Computed values

Formula & Symmetry & Theory & Shear modulus [GPa] & Young's modulus [GPa] \\
\hline
NaKTe & P6_3/mmc, no. 194 & r2SCAN+rVV10 & 13 & 30 \\
Pt9Sc5Si7 & P-6, no. 174 & r²SCAN & 83 & 214 \\
double perovskite LuLiCs2Cl6 & - & r2SCAN+rVV10 & 15 & 39 \\
TaCu2CsSe4 & Ama2, no. 40 & r2SCAN+rVV10 & 8.5 & 22.9 \\